Calculated properties

orthorhombic CdMnOF2 (#24) (start: HSE06) was studied in G₀W₀@HSE06, where its band gap by G0W0 from HSE06 equals 3.66 eV, its least direct gap within one spin by G0W0 from HSE06 equals 3.66 eV, its splitting of the conduction edge between the spins by G0W0 from HSE06 equals 0.00 eV and its splitting of the valence edge between the spins by G0W0 from HSE06 equals 0.00 eV.